Calculations on wolframite InTaO4 (space group P2/c) (+1.5% shear strain between [100] and [010]) with DFT (r2SCAN) yield a total energy per atom referenced to zero strain of 0.648 meV atom⁻¹ and a shear stress of 1.139 GPa. Calculations on monoclinic IrRhSi2 (space group P2_1/m, monoclinic) (-0.5% (010) biaxial strain) with DFT-PBEsol yield a total energy per atom referenced to zero strain of 0.557 meV atom⁻¹ and an avg. in-plane stress (+ = tension) of -1.460 GPa. With DFT (r2SCAN), we obtain for cubic CsVN2 (space group Fd-3m, cubic) (uniaxially strained by +1% along [110], zero transverse strain) a total energy per atom referenced to zero strain of 0.912 meV atom⁻¹ and a longitudinal stress in uniaxial tension (+) or compression (−) of 1.845 GPa. With CHGNet 0.3.0 (machine-learned potential), we obtain for V5Mo3 (space group P4/mmm) (+2.4% uniaxial strain along [001], other dimensions held) a total energy per atom referenced to zero strain of 7.206 meV atom⁻¹ and a longitudinal stress in uniaxial tension (+) or compression (−) of 6.573 GPa. With DFT-PBEsol, we obtain for orthorhombic Ca3GeO (space group Imma, orthorhombic) (uniaxially strained by -1% along [100]) a total energy per atom referenced to zero strain of 0.798 meV atom⁻¹ and a longitudinal stress in uniaxial tension (+) or compression (−) of -1.254 GPa. Calculations on tetragonal Ti3Cu4 (space group I4/mmm, tetragonal) (uniaxially strained by +1.5% along [110], zero transverse strain) with PET-OMat-S (machine-learned potential) yield a total energy per atom referenced to zero strain of 2.217 meV atom⁻¹ and a longitudinal stress in uniaxial tension (+) or compression (−) of 3.382 GPa. With MEAM (force field), we obtain for MnNi5Fe2 (space group I4/mmm) (-1% biaxial strain in the (001) plane) a total energy per atom referenced to zero strain of 2.258 meV atom⁻¹ and an avg. in-plane stress (+ = tension) of -3.226 GPa. With Stillinger-Weber (force field), we obtain for Cd4Zn2S3Te3 (space group Cm) (-0.5% biaxial strain in the (001) plane) a total energy per atom referenced to zero strain of 0.472 meV atom⁻¹ and an avg. in-plane stress (+ = tension) of -0.553 GPa. Calculations on cubic LiNbFeSn (space group F-43m, cubic) (+1% biaxial strain parallel to (001), zero out-of-plane strain) with DFT (r2SCAN) yield a total energy per atom referenced to zero strain of 2.966 meV atom⁻¹ and an avg. in-plane stress (+ = tension) of 3.537 GPa. Calculations on orthorhombic In4GaP3As2 (space group Imm2, orthorhombic) (+2% (001) biaxial strain) with PET-OMat-S (machine-learned potential) yield a total energy per atom referenced to zero strain of 5.259 meV atom⁻¹ and an avg. in-plane stress (+ = tension) of 1.578 GPa. With DFT (r2SCAN), we obtain for monoclinic Ba4Ca2SnGeTe8 (space group C2/m, monoclinic) (+1.5% [001]/[010] shear strain) a total energy per atom referenced to zero strain of 1.001 meV atom⁻¹ and a shear stress of 0.570 GPa. Calculations on rhombohedral Cu3Se2 (space group R32, rhombohedral) (+2.4% (0001) biaxial strain) with PET-OMAD-S (machine-learned potential) yield a total energy per atom referenced to zero strain of 4.726 meV atom⁻¹ and an avg. in-plane stress (+ = tension) of 1.979 GPa. With MACE-MPA-0 (machine-learned potential), we obtain for VWCN (space group P3m1) (+0.8% uniaxial strain along [1-100]) a total energy per atom referenced to zero strain of 0.519 meV atom⁻¹ and a longitudinal stress in uniaxial tension (+) or compression (−) of 2.164 GPa. With PET-OMat-S (machine-learned potential), we obtain for tetragonal Sr2Au4AgSn3 (space group P-4m2, tetragonal) (+2% (001) biaxial strain) a total energy per atom referenced to zero strain of 1.266 meV atom⁻¹ and an avg. in-plane stress (+ = tension) of 0.440 GPa. With PET-OMat-S (machine-learned potential), we obtain for YIr2Si2 (space group P4/nmm) (-1.2% uniaxial strain along [001]) a total energy per atom referenced to zero strain of 1.270 meV atom⁻¹ and a longitudinal stress in uniaxial tension (+) or compression (−) of -2.067 GPa. Calculations on rhombohedral Fe3Ni5 (space group R-3m, rhombohedral) (-1.6% (0001) biaxial strain) with MEAM (force field) yield a total energy per atom referenced to zero strain of 7.014 meV atom⁻¹ and an avg. in-plane stress (+ = tension) of -6.470 GPa.